DFT results

Crystal & Space group & System & Theory & Remark & Result \\
\hline
InAlP2 & P-4m2 & Ru on In's site & DFT (r2SCAN) & this charge state isn't settled & nearest-neighbour Ru–P distance, charge state -1 2.31 Å; displacement of Ru from the lattice site in charge state -1 0.01 Å; nearest-neighbour Ru–P distance, charge state -2 2.35 Å; displacement of Ru from the lattice site in charge state -2 0.02 Å \\
Ga3AlP4 & P-43m & Ru on Al's site, an ordered alloy & hybrid DFT (HSE06) & - & nearest-neighbour Ru–P distance, charge state +1 2.27 Å; displacement of Ru from the lattice site in charge state +1 0.01 Å; nearest-neighbour Ru–P distance, charge state 0 2.28 Å; displacement of Ru from the lattice site in charge state 0 0.12 Å; nearest-neighbour Ru–P distance, charge state -2 2.31 Å; displacement of Ru from the lattice site in charge state -2 0.01 Å \\